strontium rhodium nitride SrRhN (No. 131) by anisotropic Eliashberg theory in PBEsol → anisotropic Eliashberg Tc 0.0 K
strontium gold germanide SrAu₂Ge₂ (No. 139) by anisotropic Eliashberg theory in PBEsol → anisotropic Eliashberg Tc 1.6 K
zirconium tin telluride ZrSnTe (No. 129) by anisotropic Eliashberg theory in PBEsol → anisotropic Eliashberg Tc 0.0 K
lutetium titanium hydride LuTi₃H₈ (No. 221) by anisotropic Eliashberg theory in PBEsol → anisotropic Eliashberg Tc 0.0 K
lanthanum copper aluminum silicide LaCuAl₄Si₂ (No. 123) by anisotropic Eliashberg theory in PBEsol → anisotropic Eliashberg Tc 2.4 K
CoCu₂Be₂ intermetallic (No. 139) by anisotropic Eliashberg theory in PBEsol → anisotropic Eliashberg Tc 0.0 K
LaTh₂ intermetallic (No. 166) by anisotropic Eliashberg theory in PBEsol → anisotropic Eliashberg Tc 3.1 K
Li3Cu (Pm-3m) by anisotropic Eliashberg theory in PBEsol → anisotropic Eliashberg Tc 0.4 K
CsCl-type ZnY by anisotropic Eliashberg theory in PBEsol → anisotropic Eliashberg Tc 4.4 K [experiment: superconducting temperature 0.33 K]
zirconium beryllium boride ZrBeB (No. 109) by anisotropic Eliashberg theory in PBEsol → anisotropic Eliashberg Tc 1.6 K
Na₃Ra₅Pt intermetallic (No. 107) by anisotropic Eliashberg theory in PBEsol → anisotropic Eliashberg Tc 0.0 K
Ni4PtGaAs (P4/mmm) by anisotropic Eliashberg theory in PBEsol → anisotropic Eliashberg Tc 0.0 K
ZrCu₅ intermetallic (No. 216) by anisotropic Eliashberg theory in PBEsol → anisotropic Eliashberg Tc 1.1 K
HgInPb intermetallic (No. 156) by anisotropic Eliashberg theory in PBEsol → anisotropic Eliashberg Tc 4.1 K
BaCa (Pm-3m) by anisotropic Eliashberg theory in PBEsol → anisotropic Eliashberg Tc 0.1 K
PdAg3 (Pm-3m) by anisotropic Eliashberg theory in PBEsol → anisotropic Eliashberg Tc 0.0 K